EV93 run on rhombohedral O2RbY (R-3m) finished: optical absorption threshold at 10 per micron = 4.709 eV, R(589 nm) = 9.740 %, n at 589 nm = 1.903, imaginary part of the refractive index at 589 nm = 0.076, n at 193 nm = 2.093, imaginary part of the refractive index at 193 nm = 0.823
PBEsol run on cubic ClSeY (F-43m), using the LaSeCl cell parameters finished: optical absorption threshold at 10 per micron = 2.955 eV, R(589 nm) = 22.56 %, n at 589 nm = 2.809, imaginary part of the refractive index at 589 nm = 0.000, n at 193 nm = 1.735, imaginary part of the refractive index at 193 nm = 1.615
MGGAC run on tetragonal Ge2MgS2Se (I4/mmm) finished: optical absorption threshold at 10 per micron = 1.271 eV, R(589 nm) = 46.52 %, n at 589 nm = 4.439, imaginary part of the refractive index at 589 nm = 1.903, n at 193 nm = 1.586, imaginary part of the refractive index at 193 nm = 1.632
PBEsol run on monoclinic BiVO4 (bismuth vanadate) (C2) finished: optical absorption threshold at 10 per micron = 3.312 eV, R(589 nm) = 19.82 %, n at 589 nm = 2.605, imaginary part of the refractive index at 589 nm = 0.000, n at 193 nm = 2.201, imaginary part of the refractive index at 193 nm = 1.992 [experiment: BiVO4 (phase not stated): refractive index 2.45 (single crystal, at 670 nm, mean refractive index)]